Relaxed structures from a DFT study of interstitial H near the interface of Al2O3 on As-terminated GaAs(001)

They can include metastable forms and reference structures, such as a clean host or a free molecule. Learned potentials proposed many of the starting structures, and made any amorphous part.

A periodic cell (Al56As56Ga48H5O78, charge -1), relaxed in HSE06:
243
Lattice="11.3358 0 0 0 11.3358 0 -0.0883 -0.3394 31.3893" pbc="T T T"
As 9.621 3.421 0.021
H 2.493 1.936 0.135
As 1.064 6.504 0.235
As 3.856 3.748 0.299
As 7.487 7.203 0.321
As 1.422 0.844 0.362
H 0.026 5.428 0.499
As 10.249 10.097 0.488
As 4.904 10.135 0.739
As 6.577 0.575 0.921
Ga 8.555 5.222 1.385
Ga 11.171 2.449 1.594
Ga 11.2 8.138 1.641
Ga 2.687 5.33 1.702
Ga 5.462 2.675 1.786
Ga 5.894 8.14 1.875
Ga 2.868 11.032 1.934
Ga 8.568 10.854 2.032
As 1.315 3.842 3.124
As 7.114 3.963 3.056
As 9.839 6.665 3.086
As 4.215 6.763 3.079
As 1.4 9.482 3.141
As 9.915 1.118 3.263
As 4.2 1.182 3.327
As 7.125 9.515 3.455
Ga 5.647 5.336 4.5
Ga 11.283 5.306 4.527
Ga 8.46 2.55 4.591
Ga 2.826 8.126 4.586
Ga 0.019 10.963 4.579
Ga 2.717 2.552 4.669
Ga 8.559 8.028 4.692
Ga 5.644 11.035 4.691
As 9.882 3.934 6.034
As 4.231 3.953 6.005
As 1.395 6.699 5.99
As 9.95 9.546 6.036
As 4.202 9.575 6.038
As 1.374 1.052 6.061
As 7.086 1.116 6.055
As 7.035 6.686 6.05
Ga 5.632 2.524 7.433
Ga 11.282 2.481 7.443
Ga 2.813 5.334 7.448
Ga 0.017 8.129 7.434
Ga 5.64 8.162 7.437
Ga 8.506 10.982 7.432
Ga 8.462 5.304 7.475
Ga 2.805 10.988 7.477
As 4.238 1.092 8.866
As 9.891 1.064 8.89
As 1.388 3.894 8.861
As 7.045 3.898 8.896
As 9.901 6.744 8.858
As 4.224 6.76 8.879
As 1.396 9.545 8.884
As 7.071 9.575 8.859
Ga 2.812 2.492 10.291
Ga 8.463 2.48 10.304
Ga 11.297 5.311 10.274
Ga 5.647 5.35 10.291
Ga 2.811 8.157 10.318
Ga 8.487 8.151 10.28
Ga 5.671 11.021 10.277
Ga 11.303 10.951 10.288
As 1.395 1.035 11.679
As 4.231 3.943 11.704
As 9.842 3.944 11.713
As 1.383 6.705 11.715
As 7.088 6.737 11.73
As 4.241 9.612 11.69
As 9.866 9.559 11.736
As 7.086 1.064 11.754
Ga 11.252 2.447 13.012
Ga 5.689 2.566 13.104
Ga 11.259 8.084 13.111
Ga 5.689 8.221 13.073
Ga 2.836 11.008 13.143
Ga 2.803 5.313 13.164
Ga 8.449 5.328 13.243
Ga 8.491 10.977 13.218
As 1.355 3.771 14.442
As 4.261 1.19 14.494
As 4.296 6.815 14.498
As 1.379 9.495 14.464
As 9.952 1.092 14.553
As 7.034 9.541 14.627
As 7.038 3.887 14.692
As 9.902 6.732 14.677
Ga 11.223 5.039 15.913
Ga 2.832 8.176 15.913
Ga 0.109 10.973 15.915
Ga 5.66 11.134 15.918
Ga 2.795 2.496 15.993
Ga 5.49 5.313 16.024
Ga 8.536 2.431 16.098
Ga 8.536 8.229 16.136
As 1.93 6.065 17.001
As 3.687 10.208 17.159
As 9.553 10.174 17.156
As 1.858 0.608 17.405
As 3.694 4.355 17.433
As 10.13 3.593 17.519
As 7.052 6.684 17.517
As 7.036 1.024 17.564
H 5.941 2.111 17.738
H 1.475 6.334 18.417
Al 8.702 5.21 18.605
Al 10.028 9.846 19.425
Al 4.227 10.264 19.51
O 9.737 6.114 19.71
Al 6.383 7.395 19.733
O 10.889 8.336 19.96
O 5.05 8.728 20.015
O 5.297 0.29 20.099
O 8.396 10.135 20.124
O 8.185 4.342 20.166
O 2.56 10.304 20.187
Al 7.266 0.134 20.287
O 2.718 1.986 20.282
O 2.22 7.482 20.255
Al 1.471 0.57 20.434
O 5.476 3.248 20.433
Al 1.175 9.073 20.41
O 0.056 10.654 20.424
O 5.113 6.261 20.46
O 8.254 1.606 20.57
Al 4.435 1.796 20.586
O 0.253 1.962 20.622
O 0.355 4.631 20.647
Al 3.929 7.556 20.717
Al 7.246 3.072 20.826
O 2.839 4.675 20.83
Al 1.549 5.902 20.825
O 7.736 7.75 20.797
Al 9.885 4.764 20.942
Al 9.585 7.426 20.93
Al 1.527 3.262 20.973
Al 4.59 4.698 21.145
Al 9.98 1.662 21.301
Al 7.866 9.245 21.862
O 9.688 3.271 22.074
O 9.597 8.908 22.145
O 7.206 10.927 22.118
O 9.74 6.064 22.187
O 1.048 9.049 22.181
O 1.767 0.627 22.3
O 4.393 1.708 22.354
O 3.759 7.732 22.449
Al 10.922 10.125 22.401
O 10.138 0.403 22.505
O 1.332 6.366 22.537
O 7.01 2.912 22.599
O 1.471 3.443 22.916
O 4.855 4.544 22.855
O 4.146 10.256 22.934
Al 3.401 0.398 23.033
Al 2.068 7.918 23.034
O 6.675 8.534 23.164
Al 4.935 8.825 23.274
Al 5.449 2.611 23.448
Al 8.569 3.067 23.428
Al 1.337 1.796 23.603
Al 7.52 0.23 23.75
Al 1.311 5.061 23.738
Al 9.545 5.945 23.918
O 8.639 1.552 24.236
O 11.195 10.327 24.2
O 6.017 0.944 24.355
O 8.492 4.522 24.359
O 2.742 1.129 24.506
O 8.76 7.408 24.457
Al 10.044 0.408 24.564
O -0.043 1.789 24.637
Al 4.603 5.067 24.591
O 2.767 5.611 24.605
O 8.654 10.418 24.564
O 11.101 5.378 24.669
O 2.058 8.503 24.679
Al 6.74 7.681 24.818
O 4.939 3.329 24.937
O 4.928 8.263 24.94
O 6.288 5.949 25.011
Al 9.12 8.896 25.356
Al 0.774 9.529 25.419
Al 7.506 4.91 25.826
Al 3.48 9.02 25.813
O 4.243 10.613 25.949
Al 5.608 0.375 25.987
Al 2.853 0.562 26.205
O 7.568 8.523 26.258
O 10.729 8.762 26.308
Al -0.033 1.975 26.434
Al 2.749 6.034 26.408
O 1.912 10.36 26.399
O 10.299 0.493 26.519
O 4.174 5.049 26.481
Al 10.828 5.131 26.522
O 8.988 5.634 26.596
Al 4.75 3.395 26.714
O 4.475 1.536 26.816
O 1.711 1.912 26.779
O 6.98 0.052 26.911
O 6.58 3.815 26.914
O 10.602 3.471 26.963
O 1.152 5.611 26.964
O 3.174 7.695 26.963
Al 7.704 8.398 27.985
Al 11.109 8.697 28.144
Al 10.322 0.292 28.302
O 3.753 3.161 28.409
Al 8.835 5.664 28.378
Al 1.766 2.385 28.522
O 7.426 6.738 28.488
Al 6.946 0.133 28.627
O 10.558 5.525 28.616
O 9.388 8.613 28.604
Al 4.466 1.403 28.713
O 11.217 1.763 28.673
Al 6.836 3.57 28.691
O 1.048 7.632 28.683
O 0.212 10.346 28.704
Al 2.969 7.726 28.759
O 2.694 0.883 28.938
O 8.495 4.028 28.856
Al 1.052 5.747 28.922
O 5.154 -0.225 28.995
O 6.247 1.938 28.951
O 2.918 5.907 29.031
O 8.774 -0.012 29.095
Al 10.551 3.524 29.055
O 1.068 3.889 29.127
O 7.061 9.513 29.206
O 5.683 4.862 29.277
O 4.842 7.783 29.283
O 2.968 9.44 29.375
Al 3.944 4.528 29.584
Al 1.79 10.771 29.557
Al 6.099 6.55 29.737
Al 4.802 9.543 29.73
Al 8.739 9.695 29.995
H 6.859 0.423 30.854

A periodic cell (Al56As56Ga48H4O78), relaxed in r2SCAN:
242
Lattice="11.3358 0 0 0 11.3358 0 -0.0883 -0.3394 31.3893" pbc="T T T"
As 9.634 3.368 0.025
As 1.847 1.244 0.052
As 1.121 6.498 0.255
As 4.646 4.542 0.405
As 10.172 9.976 0.464
H 0.114 5.412 0.569
As 6.507 6.243 0.598
As 4.933 10.106 0.724
As 6.595 0.592 0.917
Ga 0.016 2.361 1.41
Ga 8.606 5.018 1.546
Ga 11.252 8.119 1.656
Ga 2.879 11.176 1.735
Ga 2.797 5.446 1.784
Ga 5.513 2.689 1.882
Ga 5.733 8.143 2.017
Ga 8.591 10.874 2.019
As 1.397 3.828 3.031
As 1.433 9.591 3.048
As 9.838 6.666 3.062
As 9.992 1.143 3.183
As 7.148 3.898 3.218
As 4.199 1.174 3.309
As 4.143 6.836 3.302
As 7.171 9.487 3.427
Ga -0.006 5.282 4.461
Ga 0.033 10.989 4.54
Ga 8.56 2.484 4.642
Ga 5.661 5.352 4.59
Ga 2.739 2.564 4.654
Ga 8.586 8.023 4.709
Ga 2.746 8.264 4.656
Ga 5.668 11.023 4.666
As 1.392 1.065 6.041
As 7.115 1.085 6.05
As 4.235 3.944 6.022
As 9.946 3.941 6.023
As 1.365 6.724 5.975
As 9.982 9.559 6.016
As 7.067 6.707 6.081
As 4.22 9.625 6.063
Ga -0.013 2.489 7.447
Ga 5.662 2.515 7.43
Ga 2.815 5.36 7.432
Ga 0.01 8.136 7.443
Ga 8.53 10.969 7.437
Ga 8.506 5.304 7.471
Ga 5.652 8.182 7.45
Ga 2.82 11.031 7.489
As 4.259 1.113 8.874
As 9.915 1.07 8.874
As 1.41 3.913 8.857
As 7.074 3.901 8.877
As 4.235 6.769 8.866
As 9.911 6.753 8.867
As 1.413 9.558 8.867
As 7.09 9.582 8.866
Ga 2.835 2.517 10.294
Ga 8.488 2.485 10.291
Ga -0.02 5.323 10.272
Ga 5.667 5.355 10.273
Ga 2.826 8.171 10.304
Ga 8.495 8.155 10.29
Ga -0.015 10.959 10.279
Ga 5.688 11.032 10.277
As 1.412 1.048 11.665
As 7.105 1.079 11.739
As 4.253 3.96 11.699
As 9.861 3.951 11.699
As 1.403 6.719 11.7
As 7.095 6.74 11.725
As 4.256 9.62 11.678
As 9.884 9.569 11.725
Ga 11.271 2.459 13.002
Ga 5.709 2.576 13.093
Ga 11.281 8.094 13.097
Ga 5.695 8.227 13.066
Ga 2.85 11.016 13.128
Ga 2.815 5.329 13.152
Ga 8.469 5.333 13.23
Ga 8.506 10.991 13.199
As 1.371 3.783 14.431
As 9.961 1.107 14.533
As 4.279 1.198 14.474
As 4.298 6.83 14.492
As 1.39 9.508 14.454
As 7.049 9.555 14.604
As 7.054 3.897 14.678
As 9.934 6.734 14.656
Ga 11.243 5.042 15.915
Ga 2.832 8.186 15.914
Ga 0.123 11.001 15.893
Ga 5.668 11.138 15.902
Ga 2.814 2.503 15.973
Ga 5.508 5.33 16.002
Ga 8.545 2.438 16.083
Ga 8.568 8.243 16.09
As 1.942 6.066 17.019
As 9.581 10.174 17.133
As 3.69 10.223 17.151
As 1.853 0.642 17.391
As 3.734 4.346 17.423
As 10.126 3.599 17.518
As 7.086 6.716 17.454
As 7.035 1.031 17.551
H 5.936 2.114 17.72
H 1.473 6.295 18.44
Al 8.687 5.219 18.591
Al 10.006 9.877 19.406
Al 4.204 10.319 19.495
Al 6.374 7.475 19.622
O 9.733 6.114 19.691
O 10.857 8.361 19.941
O 5.064 8.815 20.006
O 5.281 0.32 20.121
O 8.374 10.16 20.121
O 8.153 4.367 20.174
O 5.038 6.333 20.162
O 2.542 10.327 20.212
Al 7.235 0.159 20.261
O 2.699 1.972 20.336
O 2.186 7.503 20.264
O 5.458 3.23 20.404
Al 1.144 9.086 20.394
O 0.026 10.676 20.446
Al 1.45 0.578 20.492
O 8.224 1.623 20.58
Al 4.411 1.799 20.634
Al 3.922 7.615 20.639
O 0.238 1.973 20.657
O 0.335 4.641 20.705
O 2.807 4.654 20.735
Al 7.218 3.091 20.833
Al 1.548 5.903 20.836
O 7.707 7.762 20.751
Al 4.577 4.768 20.862
Al 9.869 4.773 20.938
Al 9.563 7.438 20.895
Al 1.515 3.27 20.994
Al 9.954 1.662 21.307
Al 7.838 9.252 21.825
O 9.66 3.275 22.076
O 9.563 8.911 22.14
O 7.174 10.935 22.135
O 9.76 6.097 22.164
O 1.01 9.044 22.171
O 1.72 0.646 22.376
O 4.361 1.685 22.414
O 3.778 7.788 22.382
Al 10.883 10.133 22.399
O 10.072 0.402 22.521
O 4.927 5.005 22.517
O 6.973 2.891 22.625
O 1.451 6.331 22.588
O 1.53 3.457 22.98
Al 2.089 7.948 22.98
O 4.119 10.284 23.032
Al 3.323 0.393 23.128
O 6.668 8.544 23.154
Al 4.931 8.847 23.251
Al 8.566 3.047 23.435
Al 5.543 2.333 23.507
Al 1.338 1.823 23.702
Al 7.54 0.161 23.779
Al 1.402 5.063 23.818
Al 9.581 5.964 23.884
Al 4.707 5.205 24.167
O 11.192 10.336 24.193
O 8.593 1.537 24.271
O 8.507 4.546 24.31
O 6.016 0.864 24.443
O 8.709 7.377 24.448
Al 10.039 0.406 24.598
O 2.7 1.079 24.643
O 11.233 1.835 24.65
O 8.652 10.38 24.611
O 4.95 3.492 24.677
O 11.129 5.405 24.675
O 2.961 5.497 24.729
O 2.054 8.426 24.652
Al 6.704 7.7 24.807
O 4.913 8.286 24.924
O 6.21 5.952 25.019
Al 9.083 8.842 25.381
Al 0.739 9.433 25.359
Al 7.537 4.944 25.747
Al 3.434 8.977 25.836
Al 5.559 0.29 26.081
O 4.175 10.584 26.133
O 7.52 8.459 26.285
O 10.696 8.684 26.266
Al 4.919 3.329 26.41
O 1.843 10.21 26.401
Al 2.699 0.492 26.453
O 10.278 0.505 26.52
Al 11.253 2.028 26.457
Al 10.812 5.159 26.534
Al 2.808 5.861 26.525
O 8.933 5.686 26.595
O 6.655 3.743 26.74
O 4.555 1.643 26.828
O 1.636 2.011 26.818
O 6.963 -0.049 26.949
O 3.241 7.568 26.946
O 10.496 3.503 26.972
O 1.145 5.582 26.953
O 3.91 4.575 27.088
Al 7.667 8.403 28.017
Al 11.092 8.68 28.101
Al 10.309 0.272 28.295
O 2.675 0.56 28.43
Al 8.818 5.67 28.377
Al 6.867 3.503 28.562
O 10.528 5.598 28.586
O 1.034 7.627 28.649
O 9.363 8.662 28.554
Al 6.935 0.138 28.664
Al 4.418 1.333 28.715
O 11.156 1.752 28.695
Al 1.713 2.297 28.667
O 7.478 6.773 28.683
Al 2.941 7.704 28.733
O 0.18 10.318 28.686
O 8.49 4.017 28.816
O 6.252 1.916 28.901
Al 1.001 5.738 28.94
O 3.468 2.809 29.034
Al 10.496 3.506 29.037
Al 3.916 4.496 29.039
O 5.688 4.803 29.012
O 2.86 5.915 29.034
O 5.154 -0.241 29.052
O 8.755 0.009 29.099
O 0.972 3.893 29.12
O 4.867 7.734 29.228
O 7.038 9.496 29.263
O 2.991 9.365 29.393
Al 1.8 10.703 29.492
Al 6.017 6.444 29.677
Al 4.832 9.488 29.726
Al 8.75 9.733 29.962
H 6.9 0.437 30.854

A periodic cell (Al112As112Ga96H9O156, charge +1), relaxed in HSE06:
485
Lattice="11.3358 11.3358 0 -11.3358 11.3358 0 -0.0883 -0.3394 31.3893" pbc="T T T"
As -1.692 3.465 0.012
As -1.715 14.731 0.033
As -9.773 12.288 0.208
As 1.073 17.823 0.224
As 1.166 6.518 0.272
As -3.752 7.317 0.295
As 3.609 14.855 0.25
As 0.894 11.721 0.372
As -6.694 15.887 0.413
As -1.176 21.334 0.449
H 0.03 16.752 0.491
H 0.129 5.441 0.552
As -0.983 10.018 0.554
As -4.855 17.593 0.593
As 4.845 10.107 0.696
As -6.376 10.157 0.755
As 6.532 11.896 0.909
As -4.702 11.959 0.916
Ga -2.739 5.271 1.376
Ga -0.121 2.506 1.557
Ga -0.136 13.846 1.627
Ga -2.752 16.389 1.558
Ga -0.105 19.452 1.626
Ga 5.373 14.005 1.722
Ga 2.707 16.634 1.66
Ga 2.805 5.45 1.808
Ga 0.057 8.06 1.809
Ga -5.381 8.165 1.879
Ga 2.76 10.999 1.884
Ga -8.433 11.062 1.864
Ga -5.809 14.045 1.893
Ga 5.685 8.152 2.003
Ga 8.552 10.875 1.999
Ga -2.711 10.946 2.089
As 7.076 15.303 2.966
As 4.247 18.092 3.014
As 1.409 3.848 3.074
As -1.474 6.668 3.107
As 1.34 15.199 3.135
As -1.52 18.02 3.06
As 1.411 20.859 3.073
As 9.94 12.466 3.199
As -4.19 15.247 3.239
As 4.143 6.826 3.332
As 1.441 9.485 3.271
As -7.14 12.534 3.316
As -1.365 12.502 3.318
As 4.129 12.491 3.264
As 7.132 9.487 3.408
As -4.142 9.537 3.451
Ga -0.007 5.291 4.52
Ga 8.448 13.894 4.52
Ga -0.074 16.636 4.528
Ga 5.657 16.666 4.472
Ga 2.84 19.472 4.518
Ga 5.606 11.016 4.638
Ga -5.68 16.683 4.622
Ga 0.021 22.311 4.55
Ga -2.745 8.038 4.728
Ga -5.663 11.042 4.679
Ga 0.019 10.973 4.657
Ga -2.843 13.84 4.731
Ga -8.602 13.895 4.692
Ga 2.719 13.874 4.679
Ga -2.789 19.362 4.706
Ga 2.786 8.166 4.81
As 1.399 18.054 5.937
As -1.449 3.92 5.982
As -4.294 6.68 6.025
As -7.122 9.57 5.992
As -9.96 12.386 6.043
As 7.072 12.448 5.982
As 4.238 15.29 5.976
As -1.38 20.89 6.005
As 1.356 6.672 6.071
As -1.38 9.545 6.083
As 4.229 9.62 6.115
As -4.258 12.419 6.113
As 1.389 12.401 6.1
As -7.109 15.276 6.054
As -1.427 15.282 6.082
As -4.278 18.042 6.106
Ga -0.058 2.479 7.432
Ga -5.691 8.158 7.422
Ga 8.497 10.993 7.402
Ga 5.643 13.858 7.41
Ga 2.813 16.677 7.421
Ga 0.026 19.471 7.417
Ga -2.857 5.3 7.453
Ga 2.811 5.322 7.507
Ga -0.001 8.124 7.503
Ga 5.654 8.178 7.495
Ga -8.518 10.982 7.456
Ga -2.83 10.963 7.491
Ga 2.816 11.018 7.539
Ga -0.032 13.826 7.494
Ga -5.702 13.851 7.483
Ga -2.856 16.646 7.524
As 1.373 3.877 8.875
As -1.456 6.729 8.88
As 4.228 6.762 8.904
As 1.403 9.55 8.908
As -4.277 9.552 8.875
As 7.092 9.598 8.872
As -7.104 12.41 8.874
As -1.439 12.402 8.911
As 9.885 12.4 8.867
As 4.26 12.458 8.884
As -4.282 15.234 8.917
As 7.058 15.231 8.868
As 1.411 15.25 8.871
As -1.41 18.096 8.865
As 4.226 18.095 8.854
As 1.406 20.883 8.862
Ga -0.044 5.304 10.293
Ga -2.864 8.136 10.309
Ga 2.814 8.16 10.345
Ga -5.668 11.01 10.294
Ga -0.029 10.952 10.315
Ga 5.683 11.036 10.296
Ga -8.529 13.813 10.304
Ga -2.866 13.814 10.33
Ga 2.829 13.848 10.313
Ga 8.468 13.819 10.3
Ga -5.682 16.686 10.315
Ga -0.023 16.657 10.289
Ga 5.655 16.683 10.276
Ga -2.832 19.499 10.293
Ga 2.818 19.492 10.307
Ga -0.029 22.29 10.274
As -1.497 3.941 11.72
As -4.258 6.721 11.742
As 1.382 6.702 11.72
As -7.099 9.602 11.694
As -1.474 9.554 11.74
As 4.249 9.622 11.695
As -9.946 12.363 11.682
As 1.405 12.381 11.685
As -7.105 15.268 11.704
As -1.482 15.285 11.715
As 4.249 15.291 11.712
As 1.403 18.049 11.715
As -4.233 18.078 11.729
As -1.454 20.907 11.735
As -4.251 12.391 11.759
As 7.098 12.413 11.759
Ga -0.08 2.45 13.021
Ga -0.079 13.787 13.024
Ga -0.081 8.079 13.119
Ga -5.655 8.212 13.085
Ga 5.7 8.228 13.072
Ga -8.5 11.003 13.146
Ga -5.647 13.894 13.111
Ga 5.701 13.91 13.119
Ga -0.061 19.426 13.107
Ga 2.804 5.307 13.162
Ga -2.848 10.97 13.227
Ga 2.841 11.016 13.15
Ga 8.504 10.99 13.22
Ga -2.876 16.664 13.246
Ga 2.813 16.655 13.171
Ga -2.887 5.32 13.261
As 1.367 3.769 14.447
As 1.367 15.111 14.443
As 4.297 6.816 14.477
As 1.374 9.501 14.459
As -7.079 12.519 14.497
As 4.262 12.534 14.498
As 4.295 18.147 14.516
As 1.382 20.836 14.47
As -4.304 9.535 14.631
As 7.045 9.555 14.617
As -1.388 12.424 14.552
As 9.958 12.434 14.561
As -1.429 6.724 14.685
As -4.29 15.218 14.683
As 7.046 15.219 14.714
As -1.411 18.066 14.66
Ga -0.102 5.032 15.925
Ga 2.828 8.169 15.892
Ga 0.099 10.967 15.919
Ga -5.682 11.124 15.922
Ga 5.662 11.135 15.916
Ga -0.108 16.37 15.916
Ga 2.824 19.509 15.92
Ga 0.118 22.316 15.92
Ga -8.535 13.828 16.003
Ga 2.797 13.838 16.001
Ga 5.495 16.65 16.041
Ga -5.834 16.661 15.998
Ga -2.8 8.223 16.14
Ga -2.805 13.759 16.102
Ga 8.551 13.767 16.121
Ga -2.77 19.574 16.099
As 1.951 6.061 17
As 1.933 17.392 17.013
As 3.671 10.211 17.135
As 9.548 10.191 17.139
As -7.661 10.205 17.165
As -1.807 10.187 17.152
As 3.716 4.363 17.424
As -9.467 11.94 17.418
As 1.858 11.938 17.399
As 3.69 15.694 17.448
As -4.256 18.039 17.445
As -1.191 3.591 17.543
As -4.271 6.676 17.53
As -1.214 14.922 17.519
As -4.312 12.353 17.571
As 7.039 12.352 17.573
H -5.41 13.431 17.753
H 5.946 13.433 17.77
H 1.512 6.34 18.416
H 1.465 17.643 18.432
Al -2.621 5.208 18.619
Al -2.655 16.547 18.563
Al -1.338 9.85 19.417
Al -1.3 21.198 19.401
Al -7.118 10.258 19.507
Al 4.207 10.304 19.474
Al 6.373 7.462 19.616
O -1.589 6.109 19.729
Al -4.949 7.389 19.737
O -1.614 17.451 19.66
O -0.446 19.681 19.937
O -0.477 8.348 19.955
O -6.283 8.732 20.021
O 5.054 8.792 19.978
O -2.966 10.131 20.14
O 8.409 10.156 20.111
O -6.045 11.607 20.127
O 5.276 11.651 20.077
O -3.176 15.682 20.143
O -3.152 4.353 20.186
O 5.043 6.316 20.163
O -8.771 10.311 20.226
O 2.54 10.299 20.168
Al 7.261 11.488 20.237
O 2.181 7.48 20.265
Al -4.091 11.47 20.268
O -8.621 13.298 20.334
O 2.707 13.328 20.263
O 2.225 18.831 20.256
Al 1.148 9.075 20.388
O 0.029 10.662 20.428
Al 1.46 11.907 20.398
O -5.872 14.54 20.392
O 5.471 14.593 20.432
Al 1.173 20.41 20.409
O 0.053 21.992 20.442
O -6.223 6.262 20.471
Al -9.868 11.901 20.48
Al 3.919 7.596 20.623
O -3.1 12.937 20.571
O 8.25 12.952 20.568
Al -6.91 13.102 20.622
Al 4.424 13.148 20.57
O 0.243 13.298 20.6
O 0.348 15.969 20.615
O 0.255 1.961 20.661
O 0.348 4.634 20.726
O 2.814 4.644 20.742
Al -7.402 7.559 20.718
O 7.712 7.767 20.727
O -3.605 7.742 20.816
Al -4.107 14.407 20.804
Al 7.24 14.414 20.827
O 2.833 16.014 20.816
Al 1.544 17.242 20.786
Al 4.583 4.747 20.854
Al 1.558 5.891 20.867
Al -1.756 7.427 20.939
Al 1.518 14.6 20.939
Al -1.46 16.1 20.886
Al -1.771 18.767 20.869
Al 1.527 3.259 20.99
Al -1.455 4.765 20.967
Al 4.582 16.035 21.141
Al -1.368 1.663 21.312
Al -1.364 12.992 21.273
Al 7.86 9.258 21.798
Al -3.48 9.245 21.86
O -1.661 14.607 22.039
O -1.657 3.267 22.093
O -4.143 10.93 22.148
O 7.179 10.926 22.085
O -1.597 17.41 22.128
O -1.759 20.226 22.122
O -1.573 6.075 22.205
O -1.748 8.919 22.159
O 1.029 9.04 22.163
O 1.034 20.38 22.183
O 1.756 11.961 22.275
O 4.374 13.047 22.341
O 3.79 7.763 22.367
Al -0.418 10.138 22.38
O -9.593 11.967 22.365
O -6.947 12.99 22.403
Al -0.441 21.448 22.38
O 4.94 4.97 22.509
O -7.573 7.745 22.452
O 10.098 11.722 22.507
O -1.212 11.754 22.51
O 1.327 17.697 22.506
O 1.465 6.337 22.612
O -4.351 14.22 22.599
O 6.997 14.245 22.601
O 1.461 14.774 22.887
O 4.836 15.86 22.856
O 1.546 3.452 22.978
Al 2.111 7.96 22.98
O 4.113 10.254 22.954
Al 3.386 11.738 23.01
Al 2.063 19.243 23.011
O 6.689 8.537 23.126
O -7.213 10.255 23.092
Al -7.994 11.71 23.114
O -4.667 8.538 23.192
Al 4.955 8.839 23.205
Al -6.408 8.813 23.309
Al -2.783 3.054 23.433
Al 5.435 13.94 23.436
Al -2.759 14.389 23.393
Al -5.782 13.679 23.488
Al 1.329 13.129 23.567
Al 1.352 1.814 23.67
Al 7.493 11.55 23.721
Al 1.313 16.39 23.693
Al 1.407 5.051 23.818
Al -3.776 11.515 23.777
Al -1.777 17.3 23.843
Al -1.77 5.923 23.927
Al 4.723 5.209 24.151
O -0.104 10.353 24.179
O -2.71 12.888 24.242
O 8.605 12.87 24.237
O -0.185 21.636 24.188
O 5.989 12.252 24.342
O -2.831 15.876 24.289
O -2.839 4.508 24.373
O -5.292 12.225 24.448
O -2.621 18.712 24.445
O -2.575 7.38 24.463
Al 10.015 11.732 24.533
Al -1.27 11.75 24.546
O 2.718 12.448 24.495
O -0.089 1.806 24.615
O -2.644 10.408 24.589
O 8.613 10.399 24.567
O -8.615 12.432 24.616
O -0.043 13.149 24.617
Al 4.594 16.379 24.587
O -0.241 16.725 24.632
O 2.757 16.928 24.582
O -0.198 5.359 24.685
O 2.974 5.488 24.732
O 2.083 8.476 24.65
O -6.367 14.834 24.67
O 2.039 19.781 24.672
Al -4.604 7.674 24.836
Al 6.736 7.691 24.77
O 4.936 8.226 24.866
O 4.956 14.646 24.944
O -5.068 5.944 25.013
O -6.41 8.298 24.991
O -5.101 17.279 25.007
Al -2.208 8.865 25.343
Al -2.251 20.213 25.343
Al 0.794 9.508 25.376
Al 0.729 20.793 25.366
Al -3.78 16.274 25.734
Al -3.849 4.902 25.823
Al 3.506 8.941 25.772
Al -7.9 9.029 25.836
O 4.238 10.553 25.943
Al 5.587 11.677 25.971
O -7.164 10.634 26.142
Al -5.762 11.651 26.077
Al 2.844 11.846 26.178
O -3.754 8.517 26.264
O 7.536 8.461 26.268
O -0.596 8.745 26.269
O -0.646 20.037 26.273
Al -0.084 2.016 26.395
O -9.504 10.271 26.383
O 1.907 10.31 26.407
Al -8.623 11.858 26.399
Al -0.017 13.319 26.4
Al -6.402 14.683 26.397
Al 2.731 17.363 26.368
Al -0.528 5.127 26.528
Al 2.813 5.859 26.519
O -1.034 11.853 26.503
O 10.283 11.852 26.513
O 4.14 16.36 26.472
Al -0.503 16.465 26.464
O -2.369 5.632 26.592
O -2.359 16.976 26.596
Al 4.73 14.709 26.714
O -4.674 15.091 26.741
O 1.64 2.017 26.771
O 4.446 12.829 26.818
O -6.779 13.003 26.83
O 1.706 13.183 26.815
O 1.145 5.587 26.948
O 3.258 7.572 26.922
O 6.959 11.365 26.903
O -0.718 14.813 26.94
O 6.549 15.178 26.948
O -0.804 3.472 27.007
O -4.37 11.315 26.958
O 1.136 16.946 26.952
O 3.162 19.007 26.966
O 3.902 4.563 27.095
Al -3.622 8.412 27.99
Al 7.683 8.377 27.998
Al -0.217 8.696 28.082
Al -0.252 20 28.098
Al -0.998 11.64 28.272
Al 10.31 11.634 28.279
Al -2.522 5.671 28.367
O 3.762 14.481 28.401
Al -2.493 16.959 28.376
O -3.923 6.752 28.485
O -8.681 11.937 28.465
Al 1.714 2.33 28.571
O -0.8 5.575 28.597
O 1.053 7.64 28.64
O -1.922 8.611 28.601
Al 6.922 11.523 28.606
Al 1.737 13.688 28.551
Al -4.467 14.825 28.555
O -0.788 16.835 28.649
O -1.972 19.976 28.566
O -0.126 1.738 28.738
Al 2.952 7.729 28.706
O 0.207 10.34 28.661
Al -4.381 11.43 28.673
Al -6.893 12.676 28.695
Al 4.44 12.732 28.725
O -0.136 13.108 28.697
Al 6.806 14.926 28.718
O -3.843 18.075 28.661
O 1.024 18.947 28.665
O 0.16 21.647 28.678
O -2.835 15.309 28.805
Al 2.967 19.013 28.755
O -2.871 4.052 28.885
Al 1.013 5.749 28.889
O -5.08 13.239 28.908
Al 1.044 17.07 28.906
Al -0.807 3.523 29.041
Al 3.909 4.495 29.029
O 2.869 5.932 29.014
O 5.151 11.112 28.994
O 6.232 13.282 28.953
Al -0.778 14.862 29.028
O -5.651 16.125 29.018
O 1.01 3.904 29.108
O -6.187 11.087 29.059
O -2.52 11.336 29.116
O 8.744 11.355 29.065
O 2.668 12.222 29.057
O -7.875 14.134 29.061
O 1.065 15.219 29.118
O 2.909 17.219 29.062
O 4.861 7.748 29.215
O -4.212 9.532 29.238
O 7.032 9.48 29.23
O -6.486 7.772 29.301
O 2.996 9.426 29.322
O -8.388 9.363 29.411
Al -9.558 10.691 29.407
O 5.659 16.197 29.395
Al 1.784 10.728 29.536
Al 3.905 15.816 29.618
Al 6.015 6.445 29.652
Al -5.22 6.565 29.748
Al 4.85 9.514 29.678
Al -6.581 9.515 29.768
Al 8.735 9.751 29.925
Al -2.517 9.71 29.965
H 6.83 11.7 30.841
H -4.427 11.844 30.854
H -8.754 12.981 31.345
